PBEsol run on SrScRu2Ge2 (P4mm) finished: formation energy from the elements = -0.5 eV atom⁻¹
MGGAC run on Ti3S4Se2 (P3m1, trigonal), lattice parameters set to Ge3S4Se2 values (remark: doubtful: the gap is so narrow that the bands may be crossed or inverted) finished: calculated lowest direct band-gap energy E_dir = 0.306 eV
PBEsol run on Zr2Ru (P-3m1) finished: elastic constant C33 = 196.0 GPa, elastic constant C44 = 54.03 GPa, VRH Poisson's ratio = 0.397, aggregate compressional wave velocity VP = 4.781 km/s, transverse acoustic velocity vT in polycrystalline form = 1.973 km/s, elastic Debye temperature θD = 252.7 K
r²SCAN run on Ni6Ge2Si (P-62m, hexagonal) finished: average DOS within approximately ±0.2 eV of the Fermi level = 0.296 states/eV per atom
r²SCAN run on ZnSc2Zr (P4/mmm) finished: V/N = 21 A^3/atom
PBEsol run on CuHg2BS4 (I-4), +1.5% uniaxial strain along [100], other dimensions held finished: lowest ω_opt(Γ) (< 0 if imaginary) = 35.34 cm^-1
LDA run on BaBi2S3O3 (Cm, monoclinic) (remark: doubtful: the cell and its end members may not have kept one structure) finished: formation energy referenced to the P-31m phases of BaBi2O6 and BaBi2S6 = -39.11 meV atom⁻¹
HSE06 run on Cu2AlBSe4 (I-4, tetragonal), +1.5% uniaxial deformation along [001] finished: lowest ω_opt(Γ) (< 0 if imaginary) = 67.96 cm^-1
r²SCAN+SOC run on TiVRu2N2 (Imm2) finished: V/N = 11 A^3/atom
r²SCAN run on BaCa2I2Br4 (C2, monoclinic) finished: electron band mass = 0.84 m_0
HSE06 run on Mg2Sc6NO (Fm-3m, cubic) (remark: without LO-TO splitting) finished: maximum zone-center phonon frequency (no LO-TO splitting) = 441 cm^-1
PBEsol run on CdSb2PbO6 (R3, rhombohedral) (remark: without LO-TO splitting) finished: maximum zone-center phonon frequency (no LO-TO splitting) = 608 cm^-1
HSE06 run on Sn2CSi (P-6m2, hexagonal) finished: calculated electronic band gap = 0.0 eV
PBEsol run on ordered Sn0.75Ge0.25Se (Cm, monoclinic) (remark: doubtful) finished: ⟨ε∞⟩ = 11.37, directionally averaged long-wavelength refractive index = 3.372
PBEsol run on ordered LiMgAs0.5P0.5 (P-4m2, tetragonal), superlattice, 1/1 stacking finished: compression modulus = 53 GPa
rVV10 run on HfWS2Te2 (P3m1, trigonal) (remark: without LO-TO splitting) finished: maximum zone-center phonon frequency (no LO-TO splitting) = 346 cm^-1
r²SCANh run on scandium indium nitride Sc2InN3 (Immm, orthorhombic) finished: calculated electronic band gap = 2.2 eV
PET-OMat-S (machine-learned potential) run on CaYAg2Ga4 (Amm2) finished: compression modulus = 62 GPa
PET-OMat-S (machine-learned potential) run on RuCu8 intermetallic (I4/mmm, tetragonal) finished: lowest ω_opt(Γ) (< 0 if imaginary) = 132.3 cm^-1
mBEEF run on Nb5VMo2 (C2), -4.5% uniaxial strain along [100] finished: V/N = 16 A^3/atom
GFN1-xTB (tight binding) run on Ga3AlP3N (Pmm2) finished: lowest ω_opt(Γ) (< 0 if imaginary) = 79.90 cm^-1
PBEsol run on potassium niobium bismuth oxide K3Nb2BiO9 (P-3m1, trigonal) finished: low-frequency dielectric constant = 130
HISS+SOC run on zirconium disulphide (Pca2_1, orthorhombic) finished: calculated lowest direct band-gap energy E_dir = 2.409 eV
PET-OMAD-S (machine-learned potential) run on ScMoN3 (Cmcm) (remark: without LO-TO splitting) finished: maximum zone-center phonon frequency (no LO-TO splitting) = 916 cm^-1
HSE06 run on Al3B2P3As2 (R3m, rhombohedral), (0001) plane strained biaxially by -0.75% finished: calculated electronic band gap = 1.0 eV
PBEsol run on In4PAsSb2 (Pmm2), at 6 GPa (remark: doubtful: the gap is so narrow that the bands may be crossed or inverted) finished: calculated electronic band gap = 0.1 eV
r²SCAN run on B3N2As (I-4m2), -3.6% uniaxial strain along [001] finished: calculated electronic band gap = 1.3 eV
LDA run on AlNH2 (P3m1, trigonal) finished: V/N = 9 A^3/atom
PBEsol run on GaAl4N2As3 (I-4m2, tetragonal) finished: compression modulus = 101 GPa
r²SCAN+D3(BJ) run on hafnium tin selenide HfSn3Se8 (P-3m1, trigonal) finished: V/N = 26 A^3/atom
PBEsol run on BeZnS2 (Pmc21) finished: lowest ω_opt(Γ) (< 0 if imaginary) = 79.48 cm^-1, ⟨ε∞⟩ = 5.755, isotropic average of the lattice thermal conductivity tensor at 300 K = 24.07 W/m-K, direction-averaged lattice contribution to the thermal conductivity at 300 K with every element isotopically pure = 25.81 W/m-K, directionally averaged long-wavelength refractive index = 2.399
r²SCAN run on C11b molybdenum digermanide, under uniaxial strain of -3.6% in the [100] direction, other dimensions fixed finished: mean nearest-neighbour distance = 2.656 Å, minimum distance from Ge to its nearest neighbors = 2.654 Å, distance from Ge to its farthest first-shell neighbor = 2.768 Å